Formula; Symmetry; Case; Theory; Remark; Result
manganese antimony telluride (MnSb2Te4); P-1; Cr-on-Mn substitution (Cr_Mn) (site 2 of 2), on 1 of 4 sublattice sites; PBEsol; not the ground state; substitutional energy 0.17 eV
Be2CuGaSe4; I-42m; Mg-on-Cu substitution (Mg_Cu), on 1 of 4 sublattice sites; r2SCAN; -; "cell parameter a 5.404 Å; lattice parameter c 10.95 Å; doped-site bond distance d_avg, averaged over the 4 nearest neighbours 2.517 Å; volume change per atom 2.682 %"
K2TeSe3; P21/c; As substituting for Se (site 3 of 3), 1 in 12; rVV10; doubtful: it includes the strain energy of another functional's geometry; substitutional energy 0.56 eV
Pt2Pd7; P-62m; (10-10)-oriented surface, 13.1 Å slab; EAM (force field); -; E_surf 1.90 J m⁻²